Computed values

tetragonal Fr$_{2}$AgBr$_{4}$ (space group I4/mmm)
functional: r2SCAN+rVV10
real part of the dielectric constant at a wavelength of 633 nm: 2.4
imaginary dielectric function ε$_{2}$(633 nm): 1.5